DFT results

α-AlF3 (11-20), reaction Al* + F* + HBr(g) → AlBr* + HF(g) at a top Al atom (originally bonded to 5 F), cell area 1.39 nm²
functional: HSE06-D3(BJ)//r2SCAN+rVV10
remark: not checked against measurements
ligand-uptake reaction energy: 0.15 eV